DFT results

Calculations on NH4In8(PH4)I10 [Pm] with r2SCAN+rVV10 yield a theoretical E_gap of 1.56 eV.
With r2SCAN, we obtain for V2MoSi [P42/mmc] a modulus of elasticity in shear of 129 GPa and a modulus of elasticity in tension of 326 GPa.
With r2SCAN, we obtain for LiMo3N4 [Pc] a ΔH_f of -0.70 eV/atom.
With Boltzmann equation in PET-OMat, on a structure that the potential relaxed and DFT didn't, we obtain for Hg3UO6 [R-3] (temperature: 300) an average lattice thermal conductivity at 300 K from the Boltzmann transport equation with a machine-learned potential of 0.93 W m-1 K-1, a κ_L along the highest-κ_L direction (BTE, MLIP, 300 K) of 1.07 W m-1 K-1, a lattice thermal conductivity along the least conductive direction at 300 K (BTE, machine-learned potential) of 0.64 W m-1 K-1, a ratio of κ_L along the most conductive direction to that along the least conductive at 300 K (Boltzmann transport, ML interatomic potential) of 1.67, an average lattice thermal conductivity without isotope scattering at 300 K from the Boltzmann transport equation with a machine-learned interatomic potential of 0.93 W m-1 K-1 and an average phonon linewidth as a percentage of frequency at 300 K from a BTE calculation with a machine learning potential (MLP) of 4.08 %.
Calculations on Co3BeSi4 [R-3m] with linear response in r2SCAN yield a dimensionless e-ph coupling constant of 0.37.
With r2SCAN+D4, we obtain for the (0001) Pt5Te6 surface [R-3m] a specific surface energy of 0.28 J m⁻².
With r2SCAN, we obtain for Sc2B3O [R-3m] (spin-orbit: if heavy) a ρ(300 K) for 8 nm × 8 nm wire (r2SCAN, SOC-corrected where applicable) of 30.4 micro-ohm cm.
Calculations on the (100) Ba3Ga3N5 surface [P-1] with r2SCAN yield a specific surface energy of 0.60 J m⁻².
With PBEsol, with HSE06's band energies, we obtain for CuAu-ordered CuAlS2 (carriers: electrons) a mobility of electrons along the most favourable axis, calculated with full matrix elements of 570 cm²/Vs, a basal-plane electron mobility (tetragonal, trigonal or hexagonal crystal) of 560 cm²/Vs, a c-axis electron mobility (tetragonal, trigonal or hexagonal) of 570 cm²/Vs, an electron weighted mobility μ_w (mobility × DOS mass^(3/2)) of 76 cm²/Vs, an electron momentum scattering time of 88 fs and an absolute value of the Seebeck coefficient S at n = 10¹⁸ cm⁻³ (n-type, same model) of 280 uV/K.
With r2SCAN+rVV10, we obtain for the (011) surface of Ga3OCl5 [P-1] a specific surface energy of 0.15 J m⁻².
Calculations on ordered PdI1.5Br0.5 [P-4] with an optimally tuned hybrid (PBE-based) yield a tuned SR EXX fraction of 35.8 % and a spatial spread of the Wannier orbital on which the hybrid functional is tuned of 2.36 Å².
With r2SCAN, we obtain for the (321) Rh4ZnAl3 surface [Im-3m] a specific surface energy of 2.42 J m⁻².